Computed values

Crystal	Space group	Case	Theory	Result
Pd4Te3Br4	P-1	-	r2SCAN+rVV10 shifted to the HSE06 gap	refractive index at 589 nm in a direction 40° from the b axis 3.67; principal refractive index at 589 nm (axis inclined 30° to c) 3.73; RI at 589 nm (vibration direction 46° from a) 3.95
Ba2PdZn6Ga	R-3m	-	r2SCAN meta-GGA	principal component of the electric field gradient at the gallium site 3.19 ×10²¹ V/m²; EFG asymmetry (Ga) 0.00; abs(C$_{Q}$) for Ga 13.2 MHz; highest Ga NQR frequency 6.59 MHz
In$_{5}$Ni$_{2}$Nb$_{4}$	No. 10	-	r2SCAN meta-GGA	bare intraband plasma frequency ħω_p 2.53 eV; lowest bare plasma energy over all polarisations 2.31 eV; lowest plasmon excitation energy 14.61 eV; opaque-surface solar absorptance α$_{sol}$ 44 %; T$_{vis}$ of a 10 nm film 20 %; hyperbolic spectral bandwidth Δ(ħω) 0.00 eV
BiTa3(PO4)6	R3	-	r2SCAN meta-GGA	conduction-band effective mass parallel to the ab plane 5.8 mₑ; electron effective mass along the c axis 9.0 mₑ
NiMgF$_{4}$	No. 65	-	r2SCAN+U	maximum integrated spin magnetization within an atomic sphere 1.76 Bohr magnetons
CuSrRbF$_{6}$	No. 74	-	r2SCAN meta-GGA	maximum integrated spin magnetization within an atomic sphere 1.18 Bohr magnetons; average spin splitting within 1 eV below the valence band maximum 0.018 eV; mean spin splitting ⟨ΔE$_{s}$⟩ of the empty bands (lowest 1 eV) 0.008 eV; min E(other magnetic orders) − min E(altermagnetic orders) 3.5 meV per magnetic atom
BaCa2Pt7B2	R-3m	-	r2SCAN meta-GGA	imaginary dielectric function ε$_{2}$ (interband only) at 3 eV 9.7; imaginary dielectric function ε$_{2}$ (interband only) at 5 eV 6.3
La2NiCu3Ga4	P-4m2	-	r2SCAN meta-GGA	compression modulus 95 GPa
CuK$_{4}$CsSb$_{2}$	No. 166	-	HSE06 hybrid DFT	computed energy band gap 1.57 eV
W$_{4}$Sc$_{2}$Si$_{5}$	No. 72	-	r2SCAN meta-GGA	volume-normalised absorption cross-section of a small spherical particle in water over 400–700 nm 10 μm²/μm³; volume-normalised absorption cross-section of a small spherical particle in water over 700–1350 nm 4.4 μm²/μm³
Cu$_{5}$Ni$_{4}$	No. 139	-	r2SCAN meta-GGA	maximum integrated spin magnetization within an atomic sphere 0.50 Bohr magnetons
ordered CaI$_{0.5}$Br$_{1.5}$	No. 166	-	r2SCAN+rVV10	hole effective mass in the ab plane 2.3 mₑ; hole eff. mass (c direction) 0.61 mₑ
Al$_{4}$AgCa	No. 63	-	r2SCAN meta-GGA	Re(ε) at 633 nm -9.4; absorptive part ε$_{2}$ of the complex permittivity for 633 nm light 35
CuNiFe$_{2}$	No. 47	-	r2SCAN meta-GGA	CIELAB lightness 82; CIELAB a* (+ red, − green) -1; color parameter b* 4; chroma C* 4
GdOs2CP	Cmcm	-	r2SCAN meta-GGA	magnetic moment per atom 0.00 Bohr magnetons per atom
C$_{15}$H$_{12}$Br$_{2}$O	No. 9	-	r2SCAN+rVV10	ΔE(VB1–VB2) 0.00 eV
CsRbSr2Bi2	P4mm	-	r2SCAN+rVV10	DOS effective mass m$_{d}$* of the conduction band 0.20 mₑ; effective density of states in the conduction band at 300 K 2.2e+18 cm⁻³; energy separation to the next conduction band 0.95 eV; hole eff. mass 1.3 mₑ; hole DOS mass m$_{dh}$ 1.2 mₑ; valence-band effective DOS at 300 K 3.3e+19 cm⁻³
Rh$_{2}$MgSr$_{2}$	No. 71	-	r2SCAN meta-GGA	imaginary dielectric function ε$_{2}$ (interband only) at 3 eV 11; imaginary dielectric function ε$_{2}$ (interband only) at 5 eV 3.5
W$_{2}$Zr$_{2}$C$_{3}$	No. 12	-	r2SCAN meta-GGA	density of electronic states at ε$_{F}$ 0.38 per eV per atom
BaH$_{2}$I	No. 69	-	r2SCAN+rVV10 shifted to the HSE06 gap	E$_{onset}$ (direct absorption, α = 1/μm) 4.67 eV; computed onset energy in excess of the band gap E$_{g}$ 0.77 eV; E$_{onset}$ (direct absorption, α = 10/μm) 4.95 eV; α$_{dir}$(589 nm) 0.00 per μm; ideal solar cell efficiency for a 0.5 μm thick absorber with direct absorption only 0.0 %
IrRu$_{2}$La$_{6}$	No. 12	-	r2SCAN meta-GGA	electron occupation of the 5d subshell per iridium atom 8.0; Ir 5d-band center vs. E$_{F}$ (occupied states) -2.59 eV
tin(II) thiocyanate	No. 2	119Sn Mössbauer spectroscopy	r2SCAN+rVV10	isomer shift (IS) at the Sn site relative to CaSnO$_{3}$ or SnO$_{2}$ 3.53 mm/s; electric quadrupole splitting at the tin nucleus 1.43 mm/s; principal component of the electric field gradient at the tin site -17.2 ×10²¹ V/m²; EFG asymmetry (Sn) 0.09
Na3Co(CO3)(PO4)	P21	-	r2SCAN+U	principal component of the electric field gradient at the cobalt site 9.63 ×10²¹ V/m²; EFG asymmetry (Co) 0.18; abs(C$_{Q}$) for Co 97.8 MHz; highest Co NQR frequency 20.9 MHz; principal component of the electric field gradient at the carbon site 3.05 ×10²¹ V/m²; EFG asymmetry (C) 0.05
AcH$_{3}$F$_{6}$	No. 160	-	r2SCAN meta-GGA	conduction-band effective mass parallel to the ab plane 0.60 mₑ; electron effective mass along the c axis 0.64 mₑ